Computed values

crystal, symmetry, case, theory, remark, electron effective mass [m_0]
monoclinic Ga3AlSbPAs2, Pm, -, DFT (r2SCAN), -, 0.17
rhombohedral Ag3SbSe3, R3c, -, LAK, -, 0.46
trigonal SnGe2Se2Te, P3m1, -, optB88-vdW, -, 0.29
triclinic SbI3Cl3F5, P1, -, DFT (LDA), doubtful, 2.32
rhombohedral BiSbSTe2, R3m, "free-standing 2D crystal, 1 layer", r2SCAN+D3(BJ), -, 0.12
monoclinic Sc3Al2InN6, Cm, -, vdW-DF-cx, -, 0.52
ScInGa3AlN6, Cm, -, AM05, -, 0.20
alpha-germanium monosulfide, -, -, GLLB-SC, -, 0.28
monoclinic SnGeSc2Te5, Cm, -, DFT (PBE), -, 0.67
tetragonal GaAlN2, P-4m2, -, PW91, -, 0.25
monoclinic Hf2ZrS6, C2/m, -, PBE+D3(BJ), doubtful, 0.58
InGaS2, P63mc, -, PBE+D3(BJ), -, 0.16
monoclinic CdSnI3Br, Cm, -, DFT (LDA), -, 0.54
HfZrGeTiO8, P2, -, LDA+U, -, 1.09
rhombohedral Ga4AlP5, R3m, -, DFT (PBEsol), -, 0.39
orthorhombic Cd2HgF6, Immm, -, GLLB-SC, -, 0.48
rhombohedral lithium bismuthate (LiBiO3), R-3, -, PBE+D3(BJ), -, 0.37
monoclinic Y2LaScSi4O14, C2, -, DFT (PBEsol), -, 2.27
trigonal Ga2TeSe, P3m1, "free-standing 2D crystal, 3 layers", revPBE+D3(BJ), -, 0.14
Ga3Al5Sb8, Cm, -, DFT (PBE), -, 0.03
SnSi5, I-4m2, -, rSCAN, -, 0.29
Mg2CdZnO4, P4/mmm, -, DFT (r2SCAN), -, 0.24
GeBi2Te4, R3m, -, rev-vdW-DF2, doubtful, 0.12
orthorhombic zirconium nitride bromide (ZrNBr), Pmmn, "free-standing 2D crystal, 1 layer", r2SCAN+D3(BJ), -, 0.34